Formula	Symmetry	System	Functional	Remark	Result
w-AlN	-	Zn<sub>Al</sub>–Ca<sub>Al</sub> center, charge +1, spin 3/2, about Cs symmetry, nucleus: Al with 4 N at 1.85 to 1.95 Å, 1.95 Å from the atom with the most spin, mean of 2 alike	r2SCAN on HSE06 geometries	a state with opposed spins is lower; the ground state is unsure	quadrupole coupling constant C<sub>Q</sub>(²⁷Al) 9.84 MHz; site spin magnetisation (Voronoi-cell integration) -0.003 electrons
sapphire (Al<sub>2</sub>O<sub>3</sub>)	-	Ru<sub>Al</sub> defect, charge +2, spin 3/2, about C3 symmetry, nucleus: Al with 6 O at 1.80 to 2.08 Å, 2.74 Å from the atom with the most spin	PBEsol on HSE06 geometries	-	quadrupole coupling constant C<sub>Q</sub>(²⁷Al) 8.38 MHz; site spin magnetisation (Voronoi-cell integration) 0.005 electrons
HfSiO<sub>4</sub>	I4<sub>1</sub>/amd	Si<sub>Hf</sub>–Al<sub>Si</sub> center, charge 0, spin 1/2, about C1 symmetry, nucleus: Al with 4 O at 1.73 to 1.87 Å, part of the defect, 1.87 Å from the atom with the most spin	r2SCAN on HSE06 geometries	a lower, rearranged state exists; the sign means little, as η is near 1	quadrupole coupling constant C<sub>Q</sub>(²⁷Al) 7.44 MHz
ordered Hf<sub>0.5</sub>Zr<sub>0.5</sub>O<sub>2</sub>	Pc	Ti<sub>Hf</sub>–Al<sub>Zr</sub> center, polar orthorhombic phase, Hf and Zr in alternate (001) planes, charge 0, spin 1/2, about C1 symmetry, nucleus: Al with 6 O at 1.92 to 1.98 Å, part of the defect, 1.97 Å from the atom with the most spin	PBEsol on HSE06 geometries	a lower, rearranged state exists	quadrupole coupling constant C<sub>Q</sub>(²⁷Al) 3.09 MHz; site spin magnetisation (Voronoi-cell integration) -0.006 electrons
rock-salt MgO	-	Vac<sub>Mg</sub>–Al<sub>Mg</sub> center, charge 0, spin 1/2, about Cs symmetry, nucleus: Al with 6 O at 1.91 to 2.06 Å, part of the defect, 3.58 Å from the atom with the most spin	DFT-HSE06	HSE06, which gave the structure, may spread the hole too far; its structure isn't quite that of the measured centre	quadrupole coupling constant C<sub>Q</sub>(²⁷Al) -2.10 MHz; electric field gradient asymmetry parameter 0.36; site spin magnetisation (Voronoi-cell integration) 0.000 electrons
monoclinic ZrO<sub>2</sub>	P2<sub>1</sub>/c	H<sub>i</sub>–Al<sub>Zr</sub> center, charge +1, spin 1/2, about C1 symmetry, nucleus: Al with 6 O at 1.88 to 2.17 Å, part of the defect, 2.95 Å from the atom with the most spin	r2SCAN on HSE06 geometries	a lower, rearranged state exists	quadrupole coupling constant C<sub>Q</sub>(²⁷Al) 6.60 MHz; site spin magnetisation (Voronoi-cell integration) -0.003 electrons